Simulation summary

[TASK] O interstitial near the o-Hf0.5Zr0.5O2(100)/a-SiO2 interface, z = 4.4 Å into a-SiO2 (z = 0 at interface 1), nearest bonded atoms 2 Si at q = 0 and 2 Si at q = -2 (remark: one site in one model; shallow levels aren't counted; the defect moves or rebonds away from this site; its depth differs with its charge): stable charge with the Fermi level at the VBM of orthorhombic Hf0.5Zr0.5O2 = 0.00 e, stable charge with the Fermi level at the CBM of orthorhombic Hf0.5Zr0.5O2 = -2 e